HSE06 hybrid DFT predicts that VSn2 (101) (#140) (10.3 Å thick film) has a calculated energy gap of 0.00 eV.

PBEsol+U predicts that MgZn2S2Te (#44) has a calculated energy gap of 1.08 eV.